Computed values

H|Si4|CH3 at +0.5% strain with 17×10¹² electrons per cm² by VASP (PBE, rigid bands) -> energy-gap Stark shift -47 meV
H|Si4|Cl at +1% strain with 24.5×10¹² holes per cm² by Quantum ESPRESSO (PBE, charged gate) -> energy-gap Stark shift -77 meV
Cl|Si3|H at −2.1% strain with 20×10¹² holes per cm² by r²SCAN -> energy-gap Stark shift 16 meV
Br|Ge3Si2|Br at −1.5% strain with 12×10¹² electrons per cm² by our DFT code (LDA, rigid bands) -> energy-gap Stark shift 162 meV, capacitance-equivalent thickness t$_{CET}$ 1.51 nm